{"formula": "antiperovskite Sr3SnO", "sg": "Pm-3m, #221", "case": "+2.4% biaxial strain in the (001) plane, other dimensions held", "xc": "DFT-r2SCAN", "energy relative to the unstrained cell [meV/atom]": 11.14, "mean in-plane stress, positive in tension [GPa]": 2.558}
{"formula": "Au-Cu-In compound AuCu2In", "sg": "P4/mmm, #123", "xc": "PET-MAD-S 1.6 (machine-learned potential)", "shear modulus (Hill average) [GPa]": 31.38, "Young's modulus (Hill average) [GPa]": 86.09, "Poisson's ratio (Hill average)": 0.372, "longitudinal speed of sound in a polycrystal [km/s]": 3.598, "transverse speed of sound in a polycrystal [km/s]": 1.627, "elastic Debye temperature [K]": 219.7}
{"formula": "MoSi2-type Au2Al", "case": "+1% biaxial strain in the (110) plane", "xc": "DFT-PBEsol", "volume [Å³ per atom]": 16}
{"formula": "Ga3AlPAs3", "sg": "Amm2, #38", "case": "+0.75% biaxial strain in the (001) plane", "xc": "DD-PBE0", "calculated smallest direct gap [eV]": 1.384}
{"formula": "RbLiO (rubidium lithium oxide)", "sg": "P4/nmm, #129", "case": "on the lattice of KLiO", "xc": "TPSS", "calculated band gap [eV]": 3.6}
{"formula": "AgGeSb", "sg": "P213, #198", "xc": "PET-OMAD-S (machine-learned potential)", "energy of formation [eV per atom]": 0.2}
{"formula": "GaAl2N2P", "sg": "P3m1", "case": "-2.25% uniaxial strain along [11-20], other dimensions held", "xc": "DFT-PBEsol", "electron-phonon coupling constant λ": 0.325, "electrons' mean free path at 300 K [nm]": 12.17}
{"formula": "HfNi2B2 (hafnium nickel boride)", "sg": "I4/mmm, #139", "xc": "SevenNet-l3i5 (machine-learned potential)", "energy of formation [eV per atom]": -0.7}